First-principles data

formula  symmetry  system  method  density of electronic states g(E) within roughly 0.2 eV on either side of the Fermi level [states/eV per atom]
intermetallic MoNi₄  I4/m, #87  (101) facet, 6.0 Å film  r2SCAN+SOC  1.236
SrRuGe3  I4mm  (100) surface, 13.3 Å film  GGA-PBEsol  0.581